Simulation summary

compound  space group  case  theory  remark  result  experiment
Ba3Pt7B2  R-3m  (10-11) surface  r2SCAN  -  surface energy σ 1.05 J/m2  -
ThAgSn2  I4/mmm  -  r2SCAN  -  magnetic moment per atom 0.00 μB/atom  -
Ru3PdGa4  Pmmm  -  r2SCAN+rVV10  -  magnetic moment per atom 0.00 μB/atom  -
CaZn10Al2  Fmmm  -  r2SCAN  -  minimum over directions of the phonon-limited resistivity ρ at 300 K (r2SCAN, with SOC correction if any) 12.67 μΩ cm  -
MnP-type NiSi  Pnma  (111) slab, nonmagnetic calculation  PBEsol  -  workfunction 4.76 eV  NiSi (Pnma): work function = 4.84 eV
La6Rh3Pd  P21/m  (10-1) surface  r2SCAN  -  surface energy σ 0.65 J/m2  -
Mg2NbN3  C2/c  -  Boltzmann equation in the hybrid HSE06  -  ratio of coherences' conductivity κC to total lattice thermal conductivity at 300 K (Boltzmann equation, HSE06) 2.23 %; highest-to-lowest directional ratio of lattice thermal conductivity κl at 300 K obtained by solving the BTE with HSE06 2.37; lowest directional lattice thermal conductivity at 300 K from the Boltzmann transport equation with HSE06 13.42 W/mK; HSE06 mean relative line width of the phonon modes at 300 K from the Peierls-Boltzmann equation 1.40 %; directionally averaged HSE06 κL at 300 K 19.8 W/mK  -
NbMn2B4  Immm  -  r2SCAN  -  magnetic moment per atom 0.67 μB/atom  -
ZrOTe  P4/nmm  -  strained cells' stresses (r2SCAN+rVV10)  -  input longitudinal modulus for the AMSET calculation 106 GPa  -
RbPd3O6  C2/m  -  r2SCANh  the magnetic order is undecided  magnetic moment per atom 0.00 μB/atom  -
V3GaC  Cmcm  -  r2SCAN  -  density 6.49 g/cm³; E_compound − E_competing phases 15 meV atom⁻¹; cohesive energy Ec 5.38 eV/atom; electronic DOS g(EF) 0.54 per eV per atom  -
Zr6Mn7  C2/m  -  r2SCAN+rVV10  -  bulk modulus B0 88 GPa  -
rock salt CeTe  -  -  r2SCAN  -  density 6.64 g/cm³; cohesive energy Ec 4.84 eV/atom  -
Ba2GaGeP  P21/m  -  HSE06  -  computed smallest direct band-gap energy Eg,dir 0.68 eV; density 4.55 g/cm³; E_compound − E_competing phases 29 meV atom⁻¹  -
Ce3Sn5  Cmcm  (111) slab  r2SCAN  -  workfunction 3.91 eV  -
YAuSb  P63/mmc  -  r2SCAN  -  bulk modulus B0 79 GPa  -
Sr2BiScO6  P21/c  (001) surface  r2SCAN  -  surface energy σ 1.13 J/m2  -
Hg2Ge2AsP3  C2  (201) slab  r2SCAN  -  surface energy σ 0.55 J/m2  -
Tm3AsS2  Immm  -  r2SCAN  4f moments left out  magnetic moment per atom 0.00 μB/atom  -
NaBa3O2  P21/m  -  r2SCAN  relaxed again into space group Cmcm  twice the first moment of the Eliashberg function α²F(ω) in r2SCAN 80 meV²; logarithmic average phonon frequency ω_log in r2SCAN 7.2 meV  -
Zr4Zn2O  P4/mmm  -  linear response in r2SCAN  -  λe-ph 0.45  -
TlGaTe2  I4/mcm  -  r2SCAN+rVV10  -  formation energy from the elements -0.44 eV/atom  -
BaSr2Sn3O9  C2  (11-3) slab  r2SCAN+rVV10  -  surface energy σ 1.54 J/m2  -
CdInPS  R3m  -  derived from AMSET without the carriers' screening of phonons (r2SCAN's bands fitted to HSE06's, with spin-orbit coupling), and from the phonons' Boltzmann equation (r2SCAN)  -  dimensionless figure of merit at 600 K, optimized over hole concentration, with the phonon thermal conductivity scaled from 300 K 0.092  -
Ni9O10  P-1  -  r2SCAN+U  -  shear modulus G 98 GPa; Young's modulus of elasticity 250 GPa  -
Mg9V10O24  P-1  -  r2SCAN+U  -  cell volume per atom 10.6 A^3/atom  -
IrSb  P63/mmc  (20-21) surface  r2SCAN  -  surface energy σ 1.04 J/m2  -
HgBeTe2  I-42d  -  derived from AMSET without the carriers' screening of phonons (r2SCAN's bands fitted to HSE06's, with spin-orbit coupling), and from the phonons' Boltzmann equation (r2SCAN+rVV10)  -  peak p-type ZT at 300 K with the calculated lattice thermal conductivity 0.113  -
KLi2As  Pmmn  -  r2SCAN+rVV10  -  computed band-gap energy 1.21 eV  -
Hf4CuSi4  C2/m  (100) surface  r2SCAN  -  workfunction 4.29 eV  -
Zn5TeSe4  P3m1  -  HSE06  -  computed band-gap energy 1.46 eV  -
Li3In2  R-3m  -  r2SCAN  -  room-temperature resistivity 11.7 μΩ cm  -